Simulation summary

Calculations on In on the Zr site in monoclinic zirconia (net spin 1 μB at charge 0 and 0 μB at charge -1) with r²SCAN + one-dimensional multiphonon theory with HSE06 coupling (remark: the same atoms are lower as another defect; depends on the cell's size; the host also self-traps holes; from an extrapolated curve; near or past the s-wave limit, so it only shows fast capture; such values missed their lab check badly, and real capture can be far faster) yield a direct NMP hole capture cross section, 300 K, charge state -1 of 2.2e-14 cm².
Calculations on Cr on the Si site in 4H-silicon carbide (on the quasi-cubic site of Si, net spin 2 μB at charge 0 and 3 μB at charge -1) with DD-r²SCAN + one-dimensional multiphonon theory with HSE06 coupling (remark: from an extrapolated curve; such values missed their lab check badly, and real capture can be far faster) yield an electron capture cross section by direct multiphonon emission at 300 K for the defect in charge state 0 of 1.2e-16 cm².
Calculations on a vacancy of N in wurtzite GaN (space group P63mc) (net spin 0 μB at charge +1 and 1 μB at charge 0) with DD-r²SCAN + one-dimensional multiphonon theory with HSE06 coupling (remark: from an extrapolated curve; other routes probably dominate; such values missed their lab check badly, and real capture can be far faster) yield an electron capture cross section by direct multiphonon emission at 300 K for the defect in charge state +1 of 1e-15 cm².
Calculations on Ru on a lattice site in diamond (carbon) (net spin 0 μB at charge 0 and 1 μB at charge -1) with r²SCAN + one-dimensional multiphonon theory with HSE06 coupling (remark: one charge would lose its carrier to a band; the carrier changes its orbital on the way; such values missed their lab check badly, and real capture can be far faster) yield an electron capture cross section by direct multiphonon emission at 300 K for the defect in charge state 0 of 8e-17 cm².
Calculations on a H interstitial next to Sn on a lattice site in alpha-germanium (net spin 0 μB at charge +1 and 1 μB at charge 0, in a metastable form at charge +1) with DD-r²SCAN + one-dimensional multiphonon theory with HSE06 coupling (remark: one charge is never the lowest (negative U); the pair isn't bound at some charges; one charge would lose its carrier to a band; the carrier changes its orbital on the way; such values missed their lab check badly, and real capture can be far faster) yield a direct NMP hole capture cross section, 300 K, charge state 0 of 2.2e-16 cm².
Calculations on N on a lattice site in diamond cubic silicon (space group Fd$\bar{3}$m) (net spin 1 μB at charge 0 and 0 μB at charge -1) with r²SCAN + one-dimensional multiphonon theory with HSE06 coupling (remark: from an extrapolated curve; other routes probably dominate; such values missed their lab check badly, and real capture can be far faster) yield a direct NMP hole capture cross section, 300 K, charge state -1 of 5.8e-17 cm².
With DD-r²SCAN + one-dimensional multiphonon theory with HSE06 coupling, we obtain for an Au interstitial in corundum (alumina) (net spin 0 μB at charge +1 and 1 μB at charge 0, in a metastable form at charge +1) (remark: one charge is never the lowest (negative U); from an extrapolated curve; other routes probably dominate; such values missed their lab check badly, and real capture can be far faster) an electron capture cross section by direct multiphonon emission at 300 K for the defect in charge state +1 of 9.7e-18 cm².
Calculations on a K interstitial in α-quartz silica (net spin 1 μB at charge 0 and 0 μB at charge -1, in a metastable form at charge -1) with r²SCAN + one-dimensional multiphonon theory with HSE06 coupling (remark: one charge is never the lowest (negative U); near or past the s-wave limit, so it only shows fast capture; such values missed their lab check badly, and real capture can be far faster) yield an electron capture cross section by direct multiphonon emission at 300 K for the defect in charge state 0 of 3e-16 cm².
Calculations on interstitial Ge in zinc-blende SiGe (space group F-43m) (an ordered alloy, net spin 1 μB at charge +1 and 0 μB at charge 0, in a metastable form at charge +1) with HISS + one-dimensional multiphonon theory with HSE06 coupling (remark: one charge is never the lowest (negative U); the same atoms are lower as another defect; one vibration describes it poorly; such values missed their lab check badly, and real capture can be far faster) yield a direct NMP hole capture cross section, 300 K, charge state 0 of 3.2e-14 cm².
With HISS + one-dimensional multiphonon theory with HSE06 coupling, we obtain for Ca on the Al site in wurtzite aluminum nitride (net spin 2 μB at charge +1 and 1 μB at charge 0) (remark: such values missed their lab check badly, and real capture can be far faster) a direct NMP hole capture cross section, 300 K, charge state 0 of 5.9e-15 cm².
With HISS + one-dimensional multiphonon theory with HSE06 coupling, we obtain for a F interstitial in IGZO (space group P2/m) (with its cations ordered, net spin 1 μB at charge 0 and 0 μB at charge -1) (remark: one vibration describes it poorly; other routes probably dominate; such values missed their lab check badly, and real capture can be far faster) an electron capture cross section by direct multiphonon emission at 300 K for the defect in charge state 0 of 2e-17 cm².
Calculations on Mg on the Si site in beta-silicon nitride (net spin 1 μB at charge -1 and 0 μB at charge -2) with HSE06 + one-dimensional multiphonon theory (remark: from an extrapolated curve; near or past the s-wave limit, so it only shows fast capture; such values missed their lab check badly, and real capture can be far faster) yield a direct NMP hole capture cross section, 300 K, charge state -2 of 2.5e-14 cm², a direct NMP hole capture cross section, 150 K, charge state -2 of 4.5e-14 cm², a direct NMP hole capture cross section, 450 K, charge state -2 of 2.1e-14 cm², a hole capture coefficient C$_{p}$ at 300 K by direct multiphonon capture, initial charge state -2 of 2.9e-07 cm³/s and a thermal activation energy of σ$_{p}$ near 300 K, hole capture by the defect in charge state -2 of -0.02 eV.
Calculations on Al on Si's site in HfSiO4 (space group I41/amd) (net spin 1 μB at charge 0 and 0 μB at charge -1) with DD-r²SCAN + one-dimensional multiphonon theory with HSE06 coupling (remark: the same atoms are lower as another defect; the carrier changes its orbital on the way; from an extrapolated curve; near or past the s-wave limit, so it only shows fast capture; such values missed their lab check badly, and real capture can be far faster) yield a direct NMP hole capture cross section, 300 K, charge state -1 of 3.3e-12 cm².
With HSE06 + one-dimensional multiphonon theory, we obtain for a Co interstitial in monoclinic hafnium oxide (net spin 2 μB at charge +3 and 1 μB at charge +2) (remark: the host also self-traps holes; the repulsion is overstated; such values missed their lab check badly, and real capture can be far faster) a direct NMP hole capture cross section, 300 K, charge state +2 of 3.7e-20 cm², a direct NMP hole capture cross section, 150 K, charge state +2 of 1e-21 cm², a direct NMP hole capture cross section, 450 K, charge state +2 of 1.9e-19 cm², a hole capture coefficient C$_{p}$ at 300 K by direct multiphonon capture, initial charge state +2 of 2.5e-13 cm³/s and a thermal activation energy of σ$_{p}$ near 300 K, hole capture by the defect in charge state +2 of 0.12 eV.
With r²SCAN + one-dimensional multiphonon theory with HSE06 coupling, we obtain for a vacancy on the O sublattice in sinoite (disilicon dinitride oxide) (net spin 0 μB at charge +2 and 1 μB at charge +1) (remark: one charge is never the lowest (negative U); the repulsion is overstated; such values missed their lab check badly, and real capture can be far faster) a direct NMP hole capture cross section, 300 K, charge state +1 of 1.3e-23 cm².
Calculations on Cr on the Ga site in zinc blende gallium arsenide (net spin 3 μB at charge 0 and 4 μB at charge -1) with DD-r²SCAN + one-dimensional multiphonon theory with HSE06 coupling (remark: from an extrapolated curve; other routes probably dominate; such values missed their lab check badly, and real capture can be far faster) yield a direct NMP hole capture cross section, 300 K, charge state -1 of 4.9e-23 cm².